Calculated properties

When LaRhSiP in P4/nmm is calculated with PET-OMat-S (machine-learned potential) (remark: without LO-TO splitting), the top zone-centre optical mode is 485 1/cm.
We ran DFT (PBEsol) on double perovskite LiLa$_2$TaO$_6$ (remark: without LO-TO splitting) and found that its top zone-centre optical mode is 725 1/cm.
When LiScNiSi in F$\bar{4}$3m is calculated with MACE-MPA-0 (machine-learned potential) (remark: without LO-TO splitting), the top zone-centre optical mode is 460 1/cm.
When Cd$_2$Zn$_4$Se$_3$S$_3$ in P1 is calculated with PET-OMAD-S (machine-learned potential) (remark: without LO-TO splitting), the top zone-centre optical mode is 309 1/cm.